Calculated properties

r2SCAN meta-GGA run on melt-quenched amorphous Sn12.5Zn11.4Zr8.7Ga5.3O62 (remark: a learned potential made the glass) finished: static dielectric constant = 15.8
r2SCAN meta-GGA run on melt-quenched amorphous Hf25.9Zn11.1O63 (remark: a learned potential made the glass) finished: static dielectric constant = 17.3
r2SCAN meta-GGA run on melt-quenched amorphous GeSeS (atomic ratio Ge:Se:S = 26:39:35) (remark: a learned potential made the glass) finished: static dielectric constant = 6.52
r2SCAN meta-GGA run on melt-quenched amorphous Ga12.3Zn11.9In9.8Si7O59 (remark: a learned potential made the glass) finished: static dielectric constant = 11.0
r2SCAN meta-GGA run on melt-quenched amorphous Sn22.3Mg5.7Zn5.3In4.5O62.3 (remark: a learned potential made the glass) finished: static dielectric constant = 15.1
r2SCAN meta-GGA run on melt-quenched amorphous Sn21.4Ga12.5In1.8O64.3 (remark: a learned potential made the glass) finished: static dielectric constant = 14.3
r2SCAN meta-GGA run on melt-quenched amorphous SiAsSbS (atomic ratio Si:As:Sb:S = 19:15:12:54) (remark: a learned potential made the glass) finished: static dielectric constant = 8.18
r2SCAN meta-GGA run on melt-quenched amorphous Sn17.3Hf9.7Ga7.6O65.4 (remark: a learned potential made the glass) finished: static dielectric constant = 15.4
r2SCAN meta-GGA run on melt-quenched amorphous Si13.3Nb10.1Ge8.2O68.4 (remark: a learned potential made the glass) finished: static dielectric constant = 7.29
r2SCAN meta-GGA run on melt-quenched amorphous Sn16.6In10.9Ga5.3Zn4.9O62.3 (remark: a learned potential made the glass) finished: static dielectric constant = 14.9
r2SCAN meta-GGA run on amorphous Al43Si34B23 oxide (remark: a learned potential made the glass) finished: static dielectric constant = 5.16
r2SCAN meta-GGA run on melt-quenched amorphous Ta15.4Ti8.3Hf7.1O69.2 (remark: a learned potential made the glass) finished: static dielectric constant = 23.4